Calculations on a surface Hf atom (bonded to 6 O and H, and to C of the adsorbate; 1.8 Å below the adsorbate-free surface's top heavy atom) beside intact adsorbed AlMe2(OiPr) on surface-hydroxylated m-HfO$_{2}$($\bar{1}$11) (2.3 OH_t and 2.3 OH_br per nm²) (surface coverage 0.76 nm⁻²) with HSE06 ΔSCF on r2SCAN+rVV10 geometries (remark: its lab check passed, but had no case like this; its calibration, in a metal, may not carry over; less sure for a transition metal in a compound) yield a core-level Hf 4f7/2 binding energy (from the vacuum level of the adsorbate-free surface, calibrated to one measured line) of 21.41 eV.